{"formula": "TmAgSe₂", "sg": "Pnma, No. 62", "case": "start: r²SCAN, carriers: holes", "xc": "G₀W₀@r2SCAN, with spin-orbit coupling where it matters, at 300 K", "remark": "without spin-orbit coupling", "p-type DOS effective mass md* at the G₀W₀ level [m0]": 1.50}